First-principles data

r2SCAN+rVV10 gives the (110) surface plane of Hf₂TaIr in P4/mmm (4.6 Å film) a DOS near E_F (about ±0.2 eV) of 0.752 states/eV per atom.
DFT-HSE06 predicts that the (100) surface plane of Ru₂CuAl₃ in P4/nmm (8.5 Å film) has a DOS near E_F (about ±0.2 eV) of 0.295 states/eV per atom.
DFT-r2SCAN gives Pt₆Ni₅P in Immm a magnetic moment per atom of 0.46 μB per atom.
HISS predicts that Sr₃Mg₂Al₄ in C2/m has a DOS near E_F (about ±0.2 eV) of 0.427 states/eV per atom.
SCAN+rVV10 gives a neutral S vacancy (Vac_S) (site 1 of 4) in Nb₂WVS₈ in Pmm2 (24-atom cell) a DOS near E_F (about ±0.4 eV) of 0.505 states/eV per atom.
MACE-MPA-0 (machine-learned potential) predicts that PdPt₃Se₈ in R3̄ has a speed of sound (shear waves, polycrystal) of 1.785 km/s and a θ_D from elastic constants of 220.0 K.
DFT-PBEsol gives the (100) surface plane of NaO₂Cl in C2/c (11.6 Å film) a VBM depth below vacuum of 5.24 eV.
HISS gives the (001) surface plane of Au₃Ag₂Zn₂ in C2/m (12.6 Å film) a workfunction of 4.78 eV.